First-principles data

K2Cu7Sn2O12 in C2/m, (001) surface; r2SCAN+U+rVV10; surface energy σ 0.40 J/m²
YCu3O6(001) surface in C2/m, #12; r2SCAN+U+rVV10; surface energy σ 0.59 J/m²
Ti10O19 in C2/m, (010) surface; r2SCAN; surface energy σ 0.81 J/m²
ZnBeTe2(110) surface in Pmn21, #31; r2SCAN; surface energy σ 0.30 J/m²
PtRuP8F24(12-32) surface in R3m, #160; r2SCAN+rVV10; surface energy σ 0.10 J/m²
Ni2Sn in P63/mmc, (11-20) surface, no spin; PBEsol; surface energy σ 1.29 J/m²
Sc6Cu6Be14Zn3(11-20) surface in R-3m, #166; r2SCAN; surface energy σ 1.95 J/m²
InGa2Sb3(11-1) surface in Cc, #9; r2SCAN+rVV10; surface energy σ 0.69 J/m²
Fe7Ga(100) surface in I4/mmm, #139; r2SCAN; surface energy σ 2.33 J/m²
K3Al12O4N10(001) surface in I-4m2, #119; r2SCAN+rVV10; surface energy σ 0.55 J/m²
LiSbTe2 in P-3m1, (01-13) surface; r2SCAN+rVV10; surface energy σ 0.40 J/m²
RbReO4 in Pnma, (011) surface; r2SCAN+rVV10; surface energy σ 0.29 J/m²
BeGa2GeAs4(102) surface in I-42m, #121; r2SCAN+rVV10; surface energy σ 0.96 J/m²
Nb3Zn(001) surface in P4/nmm, #129; r2SCAN; surface energy σ 1.14 J/m²
LaWCoNiSi2 in P3m1, (01-12) surface, no spin; PBEsol; surface energy σ 2.04 J/m²
LaNiGa2 in Cmcm, (110) surface, no spin; r2SCAN; surface energy σ 1.23 J/m²
Mo9Zn7Al20(103) surface in Fmmm, #69; r2SCAN; surface energy σ 1.79 J/m²
Hf3Ni3Sb4(310) surface in I-43d, #220, non-spin-polarized; r2SCAN (remark: may be polar); surface energy σ 1.42 J/m²
SrNiGa3(103) surface in I4mm, #107, non-spin-polarized; r2SCAN; surface energy σ 0.99 J/m²
InAlSb2(110) surface in I-42d, #122; r2SCAN; surface energy σ 0.53 J/m²
Ti9O2N8(001) surface in P-1, #2; r2SCAN; surface energy σ 1.70 J/m²
NbCu2Au15In2(123) surface in C2/m, #12; r2SCAN; surface energy σ 0.96 J/m²
YAg4SnSb2Te8(121) surface in C2/m, #12; r2SCAN; surface energy σ 0.30 J/m²
Sr2MgSe3(010) surface in Cmc21, #36; r2SCAN+rVV10; surface energy σ 0.43 J/m²
CoAsP(001) surface in P21/c, #14, non-spin-polarized; r2SCAN; surface energy σ 1.32 J/m²
BiTh2TaO8(102) surface in I-42m, #121; r2SCAN; surface energy σ 1.11 J/m²
monoclinic Cu2SiS3 in Cc, (13-3) surface; r2SCAN+rVV10 (remark: may be polar); surface energy σ 0.67 J/m²
La8AuGaAl6O24(101) surface in P-1, #2; r2SCAN; surface energy σ 1.21 J/m²
Mg15BeSi16As32(100) surface in P-4, #81; r2SCAN; surface energy σ 0.98 J/m²
ScTi2GeN2(10-11) surface in P63/mmc, #194; r2SCAN; surface energy σ 1.71 J/m²
Ba5Ge3(113) surface in P4/ncc, #130; PBEsol (remark: perhaps lowered by a distortion); surface energy σ 0.52 J/m²
V3Ni13Cu2(001) surface in Cmmm, #65; r2SCAN; surface energy σ 2.66 J/m²